Within DFT (LDA), Mn4GaAl [Cmmm] (-1.2% biaxial strain in the (001) plane) is found to have a density of states within about 0.2 eV of the Fermi energy of 1.002 states/eV per atom.
PbSb2O6-type CaSb2O6 [P-31m] (-3% biaxial strain in the (0001) plane) was studied in rev-vdW-DF2, where its m_e* equals 0.41 mₑ.